Simulation summary

1. Tl₂Cd₃Te₄ (space group #72): PBE theoretical density 6.38 g cm⁻³, E_compound − E_competing phases 63 meV per atom, cohesive energy 2.11 eV atom⁻¹
2. Se (space group #15): PBE theoretical density 4.68 g cm⁻³, E_compound − E_competing phases 127 meV per atom, cohesive energy 2.50 eV atom⁻¹, density of states at the Fermi energy 0.01 per eV per atom [experiment: Se (P3121): cohesive energy 227.2 kJ/mol (sublimation enthalpy at 298 K); Se (granular): density 4.8 g/cm³]
3. VO₂F (space group #59): r2SCAN+rVV10 theoretical density 3.29 g cm⁻³, E_compound − E_competing phases 77 meV per atom, cohesive energy 5.47 eV atom⁻¹
4. alpha-quartz BeF₂ (space group #152): r2SCAN theoretical density 2.40 g cm⁻³, E_compound − E_competing phases -2039 meV per atom, cohesive energy 5.36 eV atom⁻¹ [experiment: BeF2 (amorphous, glass): density 1.99 g/cm³; BeF2 (phase not stated): cohesive energy 5.187 eV per atom]
5. Sc2CoC2 (space group Immm), no spin: r2SCAN theoretical density 5.31 g cm⁻³, cohesive energy 5.85 eV atom⁻¹, density of states at the Fermi energy 0.71 per eV per atom
6. Na₄HgZnIn₂ (space group #115), spin-unpolarized: r2SCAN theoretical density 5.32 g cm⁻³, cohesive energy 1.54 eV atom⁻¹, density of states at the Fermi energy 0.35 per eV per atom
7. LaHCl₂ (space group #194): rev-vdW-DF2 theoretical density 3.89 g cm⁻³, E_compound − E_competing phases -14 meV per atom
8. Al3BC (space group P63/mmc): r2SCAN theoretical density 2.85 g cm⁻³, cohesive energy 5.11 eV atom⁻¹
9. S₄O₇F₈ (space group #1): r2SCAN+D4 theoretical density 2.38 g cm⁻³
10. Mg₂NiGa (space group #225): r2SCAN theoretical density 4.69 g cm⁻³, cohesive energy 2.82 eV atom⁻¹, density of states at the Fermi energy 0.39 per eV per atom
11. NaLu₂TaO₄F₄ (space group #121): r2SCAN theoretical density 7.85 g cm⁻³, E_compound − E_competing phases 83 meV per atom, cohesive energy 6.37 eV atom⁻¹
12. BaAlBO4 (space group R3): PBEsol theoretical density 4.25 g cm⁻³
13. LuCo₄B (space group #191), spin-unpolarized: r2SCAN theoretical density 10.14 g cm⁻³, cohesive energy 5.01 eV atom⁻¹, density of states at the Fermi energy 1.06 per eV per atom
14. SnNb3S6 (space group P6322): PBE theoretical density 4.54 g cm⁻³, E_compound − E_competing phases -54 meV per atom, cohesive energy 5.32 eV atom⁻¹, density of states at the Fermi energy 0.31 per eV per atom [experiment: SnNb3S6 (hexagonal, Sn-intercalated NbS2): density 4.707 g/cm³ (calculated from X-ray cell)]
15. SCl2·H2O (space group P21): r2SCAN+D4 theoretical density 1.78 g cm⁻³, E_compound − E_competing phases 134 meV per atom
16. Sc₂InCl₂F₅ (space group #123): r2SCAN+rVV10 theoretical density 3.08 g cm⁻³, E_compound − E_competing phases 11 meV per atom, cohesive energy 5.19 eV atom⁻¹
17. TlAg₂AsS₄ (space group #121): r2SCAN+rVV10 theoretical density 5.61 g cm⁻³, cohesive energy 3.23 eV atom⁻¹
18. Ba3Y2WO9 (space group P-3m1): r2SCAN theoretical density 6.54 g cm⁻³, E_compound − E_competing phases -19 meV per atom, cohesive energy 6.46 eV atom⁻¹
19. Ta₆CN₂ (space group #164): r2SCAN theoretical density 15.39 g cm⁻³, E_compound − E_competing phases 78 meV per atom, cohesive energy 8.06 eV atom⁻¹, density of states at the Fermi energy 0.41 per eV per atom
20. Y2GeIBr (space group P3m1): PBE theoretical density 4.45 g cm⁻³, E_compound − E_competing phases 3 meV per atom, cohesive energy 4.34 eV atom⁻¹
21. LaLuOs4B4 (space group F222): r2SCAN theoretical density 12.51 g cm⁻³, E_compound − E_competing phases 42 meV per atom, cohesive energy 7.04 eV atom⁻¹, density of states at the Fermi energy 0.29 per eV per atom
22. Cs₂InGaCl₆ (space group #225): r2SCAN+rVV10 theoretical density 3.67 g cm⁻³, cohesive energy 3.26 eV atom⁻¹
23. Na₂MoO₃ (space group #12): r2SCAN theoretical density 4.53 g cm⁻³, E_compound − E_competing phases 69 meV per atom, cohesive energy 4.66 eV atom⁻¹
24. Ce3Ga2B12 (space group I41/amd): r2SCAN theoretical density 5.55 g cm⁻³, E_compound − E_competing phases 14 meV per atom, cohesive energy 6.01 eV atom⁻¹, density of states at the Fermi energy 0.29 per eV per atom
25. LuMgCu (space group #189), spin-unpolarized: r2SCAN theoretical density 7.26 g cm⁻³, cohesive energy 3.50 eV atom⁻¹, density of states at the Fermi energy 0.743 per eV per atom
26. scheelite-type SrCrO₄: r2SCAN theoretical density 4.08 g cm⁻³, E_compound − E_competing phases 14 meV per atom, cohesive energy 5.31 eV atom⁻¹ [experiment: SrCrO4 (monoclinic, P21/c): density 3.9 g/cm³ (288 K)]
27. LuThN2 (space group I41/amd): r2SCAN theoretical density 11.71 g cm⁻³, E_compound − E_competing phases 93 meV per atom, cohesive energy 6.77 eV atom⁻¹, density of states at the Fermi energy 0.26 per eV per atom
28. RbBa₂Nb₃O₁₀ (space group #63): r2SCAN theoretical density 5.73 g cm⁻³, E_compound − E_competing phases 30 meV per atom, cohesive energy 6.30 eV atom⁻¹
29. Mo₅B₂P (space group #140): r2SCAN theoretical density 8.94 g cm⁻³, E_compound − E_competing phases 0 meV per atom, cohesive energy 5.93 eV atom⁻¹, density of states at the Fermi energy 0.60 per eV per atom
30. Pu2MgRu (space group I4/mmm): PBE theoretical density 11.68 g cm⁻³, E_compound − E_competing phases 219 meV per atom, cohesive energy 3.62 eV atom⁻¹, density of states at the Fermi energy 2.33 per eV per atom
31. ThOTe (space group #129): r2SCAN+D4 theoretical density 9.53 g cm⁻³, E_compound − E_competing phases -91 meV per atom [experiment: density 9.72 g/cm³ (PbFCl type, X-ray density, X-ray diffraction)]
32. BaSrFe₂O₅ (space group #5): r2SCAN+rVV10 theoretical density 5.09 g cm⁻³, E_compound − E_competing phases 50 meV per atom, cohesive energy 5.51 eV atom⁻¹